{"compound": "tetragonal calcium fluoroberyllate", "space_group": "No. 88", "system": "+1.8% shear strain between [110] and [001]", "method": "PBEsol", "calculated direct band gap [eV]": 8.047}
{"compound": "monoclinic PbBr₃", "space_group": "No. 12", "system": "+3.38% shear strain between [100] and [010]", "method": "rVV10", "remark": "without LO-TO splitting", "top zone-centre optical mode [cm⁻¹]": 207}